{"formula": "HgAsP", "sg": "P41212, tetragonal", "xc": "r²SCAN+rVV10", "volume [Å³/atom]": 24.6}
{"formula": "V3RhN", "sg": "Pm-3m", "xc": "DFT (r2SCAN)", "volume [Å³/atom]": 11.9}